With PBEsol, we obtain for a (110) slab of tetragonal W8Mo [#139] (film thickness 6.7 Å) a surface energy per unit area of 3.65 J m⁻².

Calculations on a (001) film of Ta4Au (about 11 Å thick ({110} on the underlying cubic axes), with Nb for the outermost Ta) with PBEsol+DMFT yield a largest paramagnetic-state d-shell local moment at long times of 0.096 μ_B, a maximum instantaneous local moment of a d shell of 1.760 μ_B and a quasiparticle mass renormalisation of 1.063.

With HSE06, we obtain for a (110) slab of monoclinic AgGaOS [#14] (film thickness 9.2 Å) a theoretical minimum direct band gap of 2.686 eV.

Calculations on TiNbW4N6 [Pmm2] with vdW-DF3-opt1 yield a near-Fermi-level density of states (DOS, window half-width ≈ 0.4 eV) of 0.408 states/eV per atom.